Calculated properties

GGA-PBE run on Co₆FeMn in P4/mmm (remark: doubtful) finished: spin polarisation near the Fermi level = -25.13 %, largest spin moment on one atom = 2.550 μB
PBE+D3(BJ) run on WReS2Se2 in P-6m2, at 4 GPa finished: spin polarisation near the Fermi level = -1.56 %, largest spin moment on one atom = 0.366 μB
r2SCAN meta-GGA run on Te₂V, sheet finished: spin polarisation near the Fermi level = 64.32 %
DFT-LDA run on L12-ordered NiPt₃ (remark: doubtful) finished: spin polarisation near the Fermi level = -31.92 %
GGA-PBE run on HfO₄V in P2₁/c, ε_[010] = +1.6%, uniaxial (remark: doubtful: the average over energy may be far from the value at the Fermi level itself, and can even change the other way) finished: spin polarisation near the Fermi level = 98.73 %
GGA-PBEsol run on CeH₆La in R-3m, -1.2% equibiaxial strain in (11-20) finished: spin polarisation near the Fermi level = 97.79 %, largest spin moment on one atom = 0.904 μB, energy relative to the unstrained cell = 1.889 meV/atom, mean in-plane stress, positive in tension = -2.183 GPa
revPBE run on Ni2In-type Mn2Sn in P63/mmc finished: spin polarisation near the Fermi level = -12.93 %, largest spin moment on one atom = 2.957 μB
GGA-PBEsol run on L12 Ni₃Pt in Pm-3m, keeping the PtCu₃ lattice finished: spin polarisation near the Fermi level = -75.39 %, largest spin moment on one atom = 0.735 μB